Computed values

We ran DFT-HSE06 on AgCuHgSiS4(101) surface [No. 82] (terminated by half a plane of Hg, with S beneath, from the bulk band edges) and found that its ionization energy is 5.92 eV.
When CsCu2Sc3Te6(710) surface [No. 12] (CuTe-terminated, with CsSc3Te4 beneath) is calculated with r²SCAN+rVV10, the scalar surface stress ½ Tr f (positive if tensile) is 0.0 N/m.
When interstitial Co in WO3 [P21/c] is calculated with r²SCAN with HSE06 band edges (remark: further charges may be stable), the transition level (4+/3+) above Ev is 1.12 eV, the transition level (4+/3+) below Ec is 1.97 eV, the triple donor level (3+/2+) above Ev is 1.30 eV, the triple donor level (3+/2+) below Ec is 1.78 eV, the transition level (2+/0) above Ev is 2.69 eV and the transition level (2+/0) below Ec is 0.40 eV.
We ran DFT-r2SCAN on a neutral In vacancy in Sr8Cu3In4N5 [Immm] (site 4g at 0 0.35 0, In-rich) and found that its E_f is 0.60 eV.